With r²SCAN+rVV10, we obtain for polar orthorhombic Hf$_{0.5}$Zr$_{0.5}$O$_{2}$ (space group 29) with a cation-site Ti fraction of 12.5% ((001) film, biaxial strain ε = 0%, one quasi-random cation arrangement in a Hf$_{14}$Zr$_{14}$Ti$_{4}$O$_{64}$ cell) a d$_{mean}$(Ti), bond length of 2.011 Å.
With r²SCAN+rVV10, we obtain for a ferroelectric Pca2_1 ZrO$_{2}$(001) film sandwiched between W(110) electrodes under short-circuit conditions (8 cation planes thick, bcc W strained to fit the film, abrupt single-domain model, polarization counted from cubic fluorite, with 1/2 N added for each outermost cation at its top interface, polarized toward the top interface, at the interface that the polarization points away from) (remark: not checked against measurements) a N$_{contacts}$/A for O(film)–W(electrode) of 17.5 per nm², a length of the shortest contact between oxygen in the film and tungsten in the electrode of 2.04 Å, an avg. contact length, film O to electrode W of 2.16 Å, a N$_{contacts}$/A for Zr(film)–W(electrode) of 28.8 per nm², a length of the shortest contact between zirconium in the film and tungsten in the electrode of 2.98 Å and an avg. contact length, film Zr to electrode W of 3.45 Å.